crystal	symmetry	theory	enthalpy of formation [eV per atom]
Br6CrCu2	R3, No. 146	optPBE-vdW	-0.74